Simulation summary

Q: What does r²SCAN give for IrRh₂ (space group Cmcm)?
A: The shear modulus is 161 GPa and the tensile modulus is 412 GPa.

Task: estimate the G0W0 with the Bethe-Salpeter equation (from r²SCAN) result for BaNaO₆TaTi (space group R3m).
Answer: computed optical gap E_opt from G_0W_0 plus the Bethe-Salpeter equation 3.44 eV, lowest direct exciton energy (G0W0+BSE) 3.44 eV and computed excitonic binding energy entering the optical bandgap 0.44 eV

Task: estimate the Boltzmann equation in r²SCAN+U, with H's mass set to 16 result for HMoO₂ (space group Pmn2₁) (temperature: 300, mass of: H, mass: 16.0).
Answer: mean relative phonon linewidth at 300 K (BTE, r2SCAN+U, one element's mass changed) 1.03 %, relative coherence contribution to the lattice thermal conductivity at 300 K (BTE, r2SCAN+U, mass of one element modified) 0.66 %, four-phonon scattering fraction for heat-carrying phonons at 300 K (BTE, r2SCAN+U, one element's mass changed) 5.4 % and Λ_50 at 300 K (phonon BTE, r2SCAN+U, mass of one element changed) 65.9 nm

Q: What does Boltzmann equation in r²SCAN give for scandium(III) sulfide (space group P6₃/m) (temperature: 300)?
A: The r2SCAN average phonon linewidth-to-frequency ratio at 300 K is 1.6 % and the fractional contribution of intermode tunnelling to κ_ph at T = 300 K from the phonon Boltzmann equation in r2SCAN is 11.18 %.

Task: estimate the r²SCAN+U result for Cu₂MgO₄Ti (space group P2/m).
Answer: net spin moment 0.00 μB/atom

Q: What does r²SCAN give for C₄N₂Ta₃Ti₃ (space group P3̄m1)?
A: The net spin moment is 0.00 μB/atom.

Q: What does r²SCAN give for Fe₂Ge₂Mn (space group Pmma)?
A: The E_form is -0.05 eV atom⁻¹.

Q: What does r²SCAN give for SbSeY (space group P4/nmm)?
A: The E_form is -1.52 eV atom⁻¹.